Calculated properties

| crystal | symmetry | functional | result |
|---|---|---|---|
| Ca2PCl | C2/c | r²SCAN+rVV10 | nearest-neighbour Ca–P distance 2.80 Å; nearest-neighbour Ca–Cl distance 2.95 Å |
| BaCuNiF7 | C2 | r²SCAN+U | nearest-neighbour Cu–F distance 1.84 Å; nearest-neighbour Ni–F distance 1.92 Å; nearest-neighbour Ba–F distance 2.62 Å |
| monoclinic YZr5 | Cm | r2SCAN | nearest-neighbour Zr–Zr distance 3.14 Å; nearest-neighbour Y–Zr distance 3.20 Å |
| trigonal HfTi3C2Se2 | P3m1 | r2SCAN | nearest-neighbour Ti–C distance 2.19 Å; nearest-neighbour Hf–C distance 2.26 Å; nearest-neighbour Ti–Se distance 2.63 Å |
| tetragonal Sc2Au3 | I4/mmm | r2SCAN | nearest-neighbour Sc–Au distance 2.83 Å |
| V10Mo | C2/m | r2SCAN | nearest-neighbour V–V distance 2.53 Å; nearest-neighbour V–Mo distance 2.60 Å |
| tetragonal Ti3Zn2 | I4/mmm | r2SCAN | nearest-neighbour Ti–Zn distance 2.77 Å |
| orthorhombic Ag2Si2O5 | Pbcn | r2SCAN | nearest-neighbour Si–O distance 1.60 Å; nearest-neighbour Ag–O distance 2.28 Å |
| orthorhombic CaAl3 | Pmmn | r2SCAN | nearest-neighbour Al–Al distance 2.73 Å; nearest-neighbour Ca–Al distance 3.20 Å |
| tetragonal Rb2TiBr2Cl4 | I4/mmm | r²SCAN+rVV10 | nearest-neighbour Ti–Cl distance 2.34 Å; nearest-neighbour Ti–Br distance 2.52 Å; nearest-neighbour Rb–Br distance 3.55 Å |
| rhombohedral In3Sn2 | R-3m | r2SCAN | nearest-neighbour In–In distance 3.34 Å; nearest-neighbour Sn–Sn distance 3.34 Å |
| triclinic C8H11ClOPtS | P-1 | r²SCAN+rVV10 | nearest-neighbour H–C distance 1.08 Å; nearest-neighbour C–C distance 1.39 Å; nearest-neighbour O–S distance 1.47 Å; nearest-neighbour Pt–C distance 1.99 Å; nearest-neighbour Pt–Cl distance 2.38 Å |